Simulation summary

* Cl2 I1 Rb1 (P63/mmc, no. 194): SCAN+rVV10 mean electron effective mass 0.97 electron masses
* Al1 Ca1 Ga1 Se4 (Ama2, no. 40): r2SCAN mean electron effective mass 0.46 electron masses